Q: What does DFT-LDA give for a 2D sheet of GaIn3Te4?
A: The conduction band minimum below the vacuum level is 4.46 eV.

Task: estimate the DFT (PBEsol) result for a sheet of LiGaCl4.
Answer: conduction band minimum below the vacuum level 4.59 eV

Task: estimate the DFT-LDA result for a 2D sheet of InTaPCl (under an in-plane biaxial strain of +1.5%) (remark: doubtful).
Answer: conduction band minimum below the vacuum level 4.29 eV

Q: What does DFT-LDA give for a sheet of HgGeS2 (on the lattice of HgGeSe2) (remark: doubtful)?
A: The conduction band minimum below the vacuum level is 5.58 eV.

Task: estimate the DFT (PBEsol) result for a sheet of BiSb5Se3Te6 (-1.5% uniaxial strain along a shortest lattice vector).
Answer: conduction band minimum below the vacuum level 4.33 eV

Q: What does DFT (PBE) give for a 2D sheet of Sn2SiS6?
A: The conduction band minimum below the vacuum level is 5.34 eV.

Task: estimate the r2SCAN meta-GGA result for a 2D sheet of Sn2MgO3 (uniaxially strained by +4% along a shortest lattice vector, transverse dimensions unchanged).
Answer: conduction band minimum below the vacuum level 2.38 eV

Q: What does DFT (PBEsol) give for a 2D sheet of antimony telluride (Sb2Te3)?
A: The conduction band minimum below the vacuum level is 4.26 eV.

Task: estimate the HSE06 hybrid DFT result for a 2D sheet of BiSbTe3 (remark: doubtful).
Answer: conduction band minimum below the vacuum level 4.26 eV

Task: estimate the SCAN result for a 2D sheet of Sc2SeTe2.
Answer: conduction band minimum below the vacuum level 4.60 eV

Task: estimate the HSEsol result for a sheet of VSeTe (remark: doubtful).
Answer: conduction band minimum below the vacuum level 4.68 eV

Task: estimate the WC result for a sheet of Cd2ZnCl6 (+2.4% biaxial strain in its plane).
Answer: conduction band minimum below the vacuum level 3.90 eV

Task: estimate the r2SCAN meta-GGA result for a 2D sheet of Sc2CdSe4 (using the MgSc2Se4 cell parameters).
Answer: conduction band minimum below the vacuum level 4.07 eV

Q: What does DFT (PBEsol) give for a 2D sheet of GaLiSSe (using the InGaSSe cell parameters) (remark: doubtful)?
A: The conduction band minimum below the vacuum level is 5.55 eV.

Q: What does DFT (PBEsol) give for a 2D sheet of SbInSeTe2 (remark: doubtful)?
A: The conduction band minimum below the vacuum level is 4.32 eV.

Task: estimate the vdW-DF-cx result for a 2D sheet of NiSnBr4.
Answer: conduction band minimum below the vacuum level 5.47 eV